Simulation summary

According to HSE06, Al on Ge's site in Ca2Ge3O8 (C2/m) (site 4h at 0 0.26 0.5) (remark: further charges may be stable) has an acceptor ionization energy (−/0) of 1.04 eV and an acceptor level (−/0) below E_c of 4.02 eV.
At the r²SCAN level, the (001) surface plane of Ba2Ag4In3Sn intermetallic (P-4m2) (outermost layer Ba, subsurface Ag) shows a WF of 2.0 eV.